| Formula | Space group | Functional | Cell length a [Å] | Lattice parameter c [Å] | ρ [g/cm³] | Average nearest-neighbor distance [Å] | Minimum nearest-neighbour distance [Å] |
|---|---|---|---|---|---|---|---|
| Mg$_2$BeCd$_2$Te$_5$ | R3m, no. 160 | DFT-PBE | 4.505 | 55.93 | 4.664 | 2.720 | 2.445 |